- Al2S3 [C2/m], on the lattice of Ga2S3: r2SCAN+D3(BJ) (remark: without LO-TO splitting) highest phonon wavenumber at q = 0 (without LO–TO splitting) 546 cm⁻¹
- YB2 [I4/mmm]: DFT-LDA near-Fermi-level density of states (DOS, window half-width ≈ 0.2 eV) 0.549 states/eV per atom, average band velocity magnitude at E_F 5.436 10⁵ m/s
- rock-salt InAs [Fm-3m], under biaxial strain of -2% in the (001) plane: GFN1-xTB (tight binding) strain energy 14.85 meV/atom, mean biaxial stress (tension positive) -6.507 GPa
- MgAlInSe4 [Imma]: optB86b-vdW cell volume per atom 24.3 Å3/atom
- ordered AgInSe0.5S1.5 [C2], biaxially strained by +1.5% in the (001) plane, cell otherwise fixed: r²SCAN (remark: without LO-TO splitting) highest phonon wavenumber at q = 0 (without LO–TO splitting) 305 cm⁻¹
- CsLiZnS2 [C2/c]: GGA-PBEsol bulk modulus K 36 GPa
- Rh3PtGa2 [P-3m1], lattice fixed to that of Rh3NiGa2: GGA-PBEsol (remark: without LO-TO splitting) highest phonon wavenumber at q = 0 (without LO–TO splitting) 276 cm⁻¹
- La3Tl3S3TeSe2 [Cm], [100], [010] shear strain component = +3.6%: MACE-MPA-0 (machine-learned potential) strain energy 2.757 meV/atom, shear stress 0.757 GPa
- Li3NbS3Te [R3m], under biaxial strain of -2% in the (0001) plane: HSE computed smallest valence-to-conduction band gap at the same k-point 3.347 eV
- TiCrIr6 [P4/mmm]: WC total magnetic moment per atom 0.08 μ_B/atom
- Hf3N4 [C2/m], under biaxial strain of -2.25% in the (001) plane: r²SCAN lowest q = 0 optical phonon frequency ν_opt (minus sign if imaginary) 102.5 cm⁻¹
- skutterudite IrSb3, under biaxial strain of -0.8% in the (111) plane: GGA-PBEsol computed energy band gap 0.19 eV